Simulation summary

| Formula | Space group | Functional | Resistivity times mean free path, ρλ (along c) [10⁻¹⁶ Ω m²] |
|---|---|---|---|
| MoSi2C3 | P3m1 | r2SCAN | 122.6 |
| IrAgCu2 | I-4m2 | PBEsol | 23.90 |